{"compound": "a free-standing (11-20) film of 6 cation layers cut from α (corundum, R-3c) Al2O3", "system": "indexed on a 4.8 × 4.8 × 13.0 Å cell, with 4 H2O taken up on each face per 36 Å² cell", "method": "one-shot HSE06 on r²SCAN+rVV10 orbitals and geometries", "remark": "not checked against measurements; some molecules are loosely bound and turn easily; sensitive to the arrangement of H", "ionisation potential shift relative to the clean slab (measured from the bulk valence band maximum, averaged over the two faces) [eV]": -2.25}